First-principles data

Calculations on Ge-O bond breaking by F⁻(aq) in GeO2 modeled as a GeCl2(OH)-OGeH3 cluster (plus 3 explicit H2O, etchant conc. 1 M, proceeding associatively) with ωB97M-V/SMD//B3LYP-D4 (remark: this method missed its lab check) yield a largest free energy barrier at 25 °C measured from the reactants or any preceding minimum of 39.9 kJ/mol, a base-10 logarithm of the per-bond Eyring rate in s⁻¹ at 25 °C and an etchant concentration of 1 mol L⁻¹ of 5.8 and a decimal logarithm of the second-order Eyring rate coefficient per bond in dm³ mol⁻¹ s⁻¹ at 25 °C and infinite dilution of 7.3.